Calculated properties

an isolated pair of neutral Cl and V atoms, lowest electronic state found, head-on collision, by centre-of-mass energy | scalar-relativistic MP2 (remark: not checked against measurements; less sure, as one determinant describes the pair poorly) | distance of closest approach (at 1 eV) 1.620 Å | distance of closest approach (at 3 eV) 1.552 Å | distance of closest approach (at 1000 eV) 0.4683 Å
an isolated pair of neutral F and Sn atoms, lowest electronic state found, head-on collision, by centre-of-mass energy | scalar-relativistic PBE0 (remark: not checked against measurements) | distance of closest approach (at 1000 eV) 0.4829 Å | distance of closest approach (at 3000 eV) 0.3149 Å
free pair of neutral chromium and germanium atoms, energies in the center-of-mass system, collision at zero impact parameter, lowest state found | scalar-relativistic CCSD(T) (remark: not checked against measurements) | distance of closest approach (at 1 eV) 1.832 Å | distance of closest approach (at 3 eV) 1.701 Å | distance of closest approach (at 10 eV) 1.492 Å | distance of closest approach (at 30 eV) 1.264 Å | distance of closest approach (at 100 eV) 1.002 Å | distance of closest approach (at 300 eV) 0.763 Å
an isolated pair of neutral Ga and Au atoms, lowest electronic state found, head-on collision, by centre-of-mass energy | scalar-relativistic ωB97M-V (remark: not checked against measurements) | distance of closest approach (at 1 eV) 1.840 Å | distance of closest approach (at 3 eV) 1.760 Å | distance of closest approach (at 10 eV) 1.602 Å | distance of closest approach (at 30 eV) 1.400 Å | distance of closest approach (at 100 eV) 1.148 Å | distance of closest approach (at 300 eV) 0.908 Å
free pair of neutral silicon and vanadium atoms, energies in the center-of-mass system, collision at zero impact parameter, lowest state found | scalar-relativistic ωB97M-V (remark: not checked against measurements) | distance of closest approach (at 1 eV) 1.708 Å | distance of closest approach (at 3 eV) 1.596 Å | distance of closest approach (at 10 eV) 1.396 Å | distance of closest approach (at 30 eV) 1.164 Å | distance of closest approach (at 100 eV) 0.916 Å | distance of closest approach (at 300 eV) 0.673 Å
free pair of neutral nitrogen and potassium atoms, energies in the center-of-mass system, collision at zero impact parameter, lowest state found | scalar-relativistic r2SCAN (remark: not checked against measurements) | distance of closest approach (at 1 eV) 1.733 Å | distance of closest approach (at 3 eV) 1.497 Å | distance of closest approach (at 10 eV) 1.178 Å | distance of closest approach (at 30 eV) 0.957 Å | distance of closest approach (at 100 eV) 0.741 Å | distance of closest approach (at 300 eV) 0.541 Å
free pair of neutral neon and tellurium atoms, energies in the center-of-mass system, collision at zero impact parameter, lowest state found | scalar-relativistic Hartree-Fock (remark: not checked against measurements) | distance of closest approach (at 1 eV) 2.350 Å | distance of closest approach (at 3 eV) 1.970 Å | distance of closest approach (at 10 eV) 1.520 Å | distance of closest approach (at 30 eV) 1.242 Å | distance of closest approach (at 100 eV) 0.980 Å | distance of closest approach (at 300 eV) 0.742 Å
an isolated pair of neutral Xe and Cs atoms, lowest electronic state found, head-on collision, by centre-of-mass energy | scalar-relativistic LDA (remark: not checked against measurements) | distance of closest approach (at 1 eV) 2.847 Å | distance of closest approach (at 3 eV) 2.528 Å | distance of closest approach (at 10 eV) 2.145 Å | distance of closest approach (at 30 eV) 1.780 Å | distance of closest approach (at 100 eV) 1.375 Å | distance of closest approach (at 300 eV) 1.044 Å
free pair of neutral aluminum and rhenium atoms, energies in the center-of-mass system, collision at zero impact parameter, lowest state found | scalar-relativistic Hartree-Fock (remark: not checked against measurements; lacks spin-orbit coupling, which matters here) | distance of closest approach (at 1 eV) 2.153 Å | distance of closest approach (at 3 eV) 1.905 Å | distance of closest approach (at 10 eV) 1.611 Å | distance of closest approach (at 30 eV) 1.333 Å | distance of closest approach (at 100 eV) 1.041 Å
free pair of neutral chlorine and hafnium atoms, energies in the center-of-mass system, collision at zero impact parameter, lowest state found | scalar-relativistic Hartree-Fock (remark: not checked against measurements; lacks spin-orbit coupling, which matters here) | distance of closest approach (at 1 eV) 1.804 Å | distance of closest approach (at 3 eV) 1.736 Å | distance of closest approach (at 10 eV) 1.583 Å | distance of closest approach (at 30 eV) 1.362 Å | distance of closest approach (at 100 eV) 1.071 Å
isolated In⁰–In⁰ atom pair, energies in the center-of-mass system, collision at zero impact parameter, lowest state found | scalar-relativistic PBE0 (remark: not checked against measurements) | distance of closest approach (at 1000 eV) 0.721 Å | distance of closest approach (at 3000 eV) 0.521 Å
free pair of neutral lithium and zinc atoms, energies in the center-of-mass system, collision at zero impact parameter, lowest state found | scalar-relativistic LDA (remark: not checked against measurements) | distance of closest approach (at 1000 eV) 0.266 Å | distance of closest approach (at 3000 eV) 0.1575 Å